rev-vdW-DF2 run on dissociation of adsorbed Si2H6 into 2 adsorbed SiH3 on Mo(110) with 4.5 preadsorbed N(CH3)2 per nm², 1.12 nm² cell (remark: not checked against measurements; it may split as it lands; the layer rearranges into a higher form than its reference, and a lower one may exist) finished: reaction energy (each species adsorbed separately) = -2.83 eV
transition-state theory on optB88-vdW//r²SCAN+rVV10 run on AlN(0001) with 3/4 ML NH2 and 1/4 ML NH3 on the top-layer Al atoms, tetrakis(ethylmethylamido)hafnium adsorbed, 1.00 nm² cell, gas at 10 Pa (remark: not checked against measurements; crowded by its periodic images; the polar slab has an unscreened field) finished: log10 of the equilibrium fractional coverage by the intact molecule, ignoring reactions (250 °C) = -4.2
hybrid DFT (HSE06) run on wurtzite AlN in which Mg replaces 12.5% of the cations and 4.17% of the N sites are left vacant for charge compensation, stress-free, one quasi-random Al42Mg6N46 cell finished: longitudinal sound speed along c at open circuit = 10.35 km/s
transition-state theory on HSE06-D3(BJ)//r²SCAN+rVV10 run on methylated amorphous SiO2 with 2.8 Si-CH3/nm² and 1.4 OH/nm² (model of SiOCH), reaction Hhfac → hfac* + H* (by O-H scission, opening one of the surface's Si-O bonds; Hhfac = hexafluoroacetylacetone (enol)), 1.45 nm² cell, gas at 10 Pa (remark: r2SCAN+rVV10 missed its lab check on sticking probabilities; one patch of a glass that a learned potential made; the product can fall back, so it assumes a further step that takes 1 s; the slab may have a lower form; with estimated vibrations) finished: log10 of the net rate per site in s⁻¹, ignoring competing reactions (150 °C) = -19.4, log10 of the net rate per site in s⁻¹, ignoring competing reactions (250 °C) = -18.5, log10 of the net rate per site in s⁻¹, ignoring competing reactions (350 °C) = -17.8, log10 of the net rate per site in s⁻¹, ignoring competing reactions (450 °C) = -17.4
DFT (r2SCAN) run on amorphous InGaZnO_x (In/Ga/Zn molar ratio 5/1/3), O atom (bonded to 2 In and 2 Zn; 3.40 Å from the defect) at an O vacancy (charge +2; the missing O was bonded to 2 In, 1 Ga and 1 Zn; nearest metals In at 2.3 Å, In at 2.3 Å, Zn at 2.5 Å, Ga at 2.9 Å and In at 3.3 Å) (remark: not checked against measurements; a learned potential made the glass; the structure isn't a minimum in HSE06; includes a lasting rearrangement of the glass; without the cell's charged background, about 0.2 eV higher per unit of positive charge; with the core hole its sign may differ) finished: initial-state O 1s binding-energy shift (relative to its element's mean in the defect-free film) = -0.29 eV, initial-state O 1s binding-energy shift (relative to the same atom without the defect) = 0.11 eV
rev-vdW-DF2 run on SiN* dissociation to N* and Si* on the Si-terminated (112) surface of tetragonal WSi2 (remark: this method missed its lab check; the surface itself rearranges; the saddle has no imaginary mode on a rigid slab) finished: activation barrier from the adsorbed reactant = 0.52 eV
optB88-vdW//rev-vdW-DF2 run on CH2NH dissociation into CH2 and NH on the Si-terminated (011) surface of PtSi (lattice axes b < a < c) (remark: the same calculation in rev-vdW-DF2 missed its lab check) finished: activation barrier from the adsorbed reactant = 1.69 eV, energy of the transition state relative to the gas-phase reactant = -0.30 eV
HSE06+rVV10 on r²SCAN+rVV10 geometries run on one Sb atom on a free-standing 1H-MoSe2 sheet with a MoSe3 vacancy complex cut from the top side, three Se neighbours of the missing Mo being absent (remark: not checked against measurements; leaving the opening costs more) finished: barrier to pass through the sheet from where it lands (from above) = 1.02 eV, barrier to pass through the sheet from where it lands (from below) = 1.06 eV
rev-vdW-DF2 run on CCHCCHO* dissociation to CCHCCO* + H* at the (10-11) surface of ruthenium finished: C-H distance in the transition state (breaking bond) = 1.35 Å, magnitude of the transition state's imaginary frequency (rigid slab) = 128 cm-1, net Bader charge on the adsorbate in the transition state = -1.05 e, zero-point correction to the forward barrier = -0.11 eV
DFT (r2SCAN) run on self-trapped holes (a peroxide at charge +2) in amorphous InGaZnO4 (cooled at 270 K/ps), on atoms within a few Å of an O site at the top of the valence band, originally bonded to Ga at 1.82 Å, Zn at 1.86 Å, In at 2.24 Å, Fermi level at the conduction band minimum, against the perfect film (remark: a learned potential made the glass; not checked against measurements, and a related check on crystals missed; one site in one model; the holes would rather be in the valence band) finished: formation energy (charge +2) = 3.46 eV
DFT (r2SCAN) run on amorphous InGaZnO_x (In/Ga/Zn molar ratio 2/1/3), In atom (bonded to 5 O; 3.68 Å from the defect) at an O vacancy (charge +2; the missing O was bonded to 2 In and 1 Zn; nearest metals Zn at 2.1 Å, In at 2.2 Å, In at 2.3 Å, In at 3.3 Å and Zn at 3.5 Å) (remark: such values missed their lab check, which had only other elements; a learned potential made the glass) finished: quadrupole coupling C_Q of ¹¹⁵In = 99 MHz, field-gradient asymmetry η = 0.72
r²SCAN+rVV10 run on H/Si(100)-(2×1) (1 ML, one H per dimer atom), O atom (in C2HF3O2; bonded to C, and to Si of the surface) of reacted CF3COOH (inserted into a surface Si-Si bond), coverage 0.85 per nm² (remark: other products may be lower) finished: bond length O-C = 1.40 Å, bond length O-Si (to the surface) = 1.67 Å, height above the adsorbate-free surface's top heavy atom = 1.2 Å
transition-state theory on r²SCAN+rVV10 run on uncovered monoclinic HfO2 (-111), ligand transfer O* + BF3 → O-BF2* + F*, which hands F to a top Hf atom (originally bonded to 6 O), 1.31 nm² cell (remark: not checked against measurements; a higher saddle may lie on the way; the saddle covers only a later part of the step) finished: log10 of the rate constant of crossing the barrier in s⁻¹ (from the adsorbed state, 150 °C) = 8.3, log10 of the rate constant of crossing the barrier in s⁻¹ (from the adsorbed state, 250 °C) = 9.3, log10 of the rate constant of crossing the barrier in s⁻¹ (from the adsorbed state, 350 °C) = 10.0
DFT (r2SCAN) run on monoclinic zirconium dioxide (P21/c), N_O, on the 4e site with 3 Zr + 1 O neighbours at a mean 2.21 Å finished: Bader charge of the N atom (defect charge +5) = 0.38 e, Bader charge of the N atom (defect charge +4) = 0.06 e, Bader charge of the N atom (defect charge +2) = -0.54 e, Bader charge of the N atom (defect charge 0) = -1.23 e, Bader charge of the N atom (defect charge -1) = -1.61 e
scalar-relativistic Hartree-Fock run on scandium–copper neutral-atom pair in isolation, lowest electronic state found, relative to the separate atoms (remark: not checked against measurements) finished: interaction energy (0.5 Å apart) = 1101.6 eV, interaction energy (0.6 Å apart) = 567.5 eV, interaction energy (0.7 Å apart) = 315.4 eV, interaction energy (0.8 Å apart) = 188.3 eV, interaction energy (0.9 Å apart) = 118.2 eV, interaction energy (1 Å apart) = 75.89 eV
ωB97M-V//ωB97X-D3(BJ) run on gas-phase negative ion formation via e⁻ + TaClBr3 → TaClBr2⁻ + Br (remark: not checked against measurements) finished: thermochemical threshold energy at 0 K = 2.09 eV
ωB97M-V/C-PCM//B3LYP-D4 run on Si–C bond cleavage by aqueous HF2⁻ in the low-k organosilicate cluster model SiF3-CH3, 4 further explicit waters, etchant at 1 mol/L, associative path (remark: this method missed its lab check) finished: Gibbs energy of the product complex relative to the separated reactants (25 °C) = -129.2 kJ/mol
r²SCAN+rVV10 run on nonpolar o-Hf0.5Zr0.5O2 (Pbcn) with a cation-site Sn fraction of 6.25% and uncompensated vacancies on 3.12% of the O sites, stress-free, one quasi-random Hf15Zr15Sn2O62 cell finished: effective coordination number of Sn = 5.0, mean bond length of Sn = 2.232 Å, effective coordination number of Hf = 5.7, mean bond length of Hf = 2.074 Å, effective coordination number of Zr = 5.6, mean bond length of Zr = 2.095 Å
HSE06 (relaxed in HSE06) run on peroxide defect formed by hole self-trapping (charge state +2) in amorphous In-Ga-Zn-O (In:Ga:Zn = 2:1:2), on atoms within a few Å of an O site at the top of the valence band, originally bonded to Zn at 1.85 Å, Zn at 1.90 Å, In at 2.11 Å (remark: a learned potential made the glass; not checked against measurements, and a related check on crystals missed; one site in one model; the glass itself moved as HSE06 relaxed it) finished: effective correlation energy U = -1.21 eV
r²SCAN+rVV10 run on H-covered GaP(001)-2×2, reaction InCH3(g) + H* → InH(CH3)* (insertion in a surface bond) at a surface P atom, one H on each dimer, 1.18 nm² cell finished: zero-point correction to the activation barrier (from the adsorbed state) = -0.08 eV, zero-point correction to the transition-state energy (relative to the separated reactants) = -0.05 eV, zero-point correction to the adsorption energy before reaction = 0.03 eV, zero-point correction to the reaction energy (from the separated reactants to the product) = 0.01 eV
ωB97X-D3(BJ) run on transition state of the gas-phase reaction RuCp2 + SiH(OSiH3)3 → RuHCp + Si(OSiH3)3(cyclo[CHCHCHCHCH]), singlet path, step 2 of 2; second reactant: a molecular model of a hydride; surface modeled: silica finished: magnitude of the imaginary frequency = 196 cm-1, Ru-Si distance (additional bond between the two reactants) = 2.68 Å, Ru-Si Mayer bond order (additional bond between the two reactants) = 0.35, total Hirshfeld charge on the first reactant's atoms = 0.38 e
r²SCAN ΔSCF on r²SCAN+rVV10 geometries run on gaseous tricarbonyl(nitrosyl)cobalt (Co(CO)3(NO)), Co atom (bonded to N and 3 C), isolated molecule (remark: its calibration, in a metal, may not carry over; less sure for a transition metal in a compound) finished: core-level Co 2p3/2 binding energy (from the vacuum level, calibrated to one measured line) = 787.76 eV
hybrid DFT (HSE06) run on hafnium orthosilicate (HfSiO4) (I41/amd), Sb_Hf, in its lowest form at each charge (remark: not checked against measurements) finished: transition level above valence band (+1/-1) = 3.20 eV, pressure coefficient of the transition level's height above the valence band (+1/-1) = 50 meV/GPa, pressure coefficient of the transition level's depth below the conduction band (+1/-1) = -26 meV/GPa
HSE06 at r²SCAN's lattice run on 4H-silicon carbide, P_Si–C_i, 4H polytype, charge -1, C1 but nearly Cs symmetry finished: bond length C-C (at the defect) = 1.449 Å, bond length P-C (the shortest at the defect) = 1.625 Å